Calculated properties

Formula, Symmetry, Theory, Bulk modulus K [GPa]
IrPt2Pd, P4/mmm, DFT-HSE06, 264
Li2ThGeSe2S2, "P2/m, #10", PET-MAD-S 1.6 (machine-learned potential), 42